First-principles data

transition-state theory on rev-vdW-DF2//r2SCAN+rVV10 (no better than guessing on published processes) run on bare Ru(0001) versus β-Si3N4(0001) with 6.0 OH and 6.0 NH per nm², initial uptake of tricarbonyl(trimethylenemethane)ruthenium after the inhibitor butanal (100 Pa; a layer with a one-molecule gap in each cell wherever it stays), precursor at 10 Pa (remark: this method missed its lab check on sticking probabilities; first steps on ideal surfaces, not a film's selectivity; the limits are for a further step that takes 1 s or no time; the slab has a lower form; this approach missed its lab check on selectivity; uptake on Ru(0001) is rough; uptake on hydroxylated Si3N4 may be too low) finished: log₁₀ of uptake rate on Ru(0001) over hydroxylated Si3N4 (lower limit, 250 °C) = 8.8, log₁₀ of uptake rate on Ru(0001) over hydroxylated Si3N4 (lower limit, 350 °C) = 7.5, upper bound of log10 of the Ru(0001)-to-hydroxylated-Si3N4 uptake-rate ratio at 250 °C = 11.3, upper bound of log10 of the Ru(0001)-to-hydroxylated-Si3N4 uptake-rate ratio at 350 °C = 10.6